Simulation summary

Si4O5N2 on (001)-oriented Si, added F atom (bonded to 1 Si at 1.60 Å; 4.1 Å into the amorphous Si4O5N2 from the interface) at a Si dangling bond (backed by two N and one O) with added F (charge 0; 4.1 Å into the amorphous Si4O5N2 from the interface) in a stack by PBEsol ΔSCF on HSE06 geometries (remark: atoms' shifts narrowly missed their lab check; one small model of the interface) -> F 1s BE (vs. Si VBM, calibrated to one measured peak) 686.30 eV
(0001)-oriented α-Al2O3 with its surface hydroxylated to 15.3 bridging OH per nm², F atom (bonded to P) of intact adsorbed PF5, θ = 0.73 nm⁻² by r2SCAN ΔSCF on r2SCAN+rVV10 geometries (remark: its lab check passed, but had no case like this; at best metastable, as a reacted form is lower; a bond of the surface opens) -> fluorine 1s ionisation energy referred to the adsorbate-free surface's vacuum level after calibration against a single measured line 690.89 eV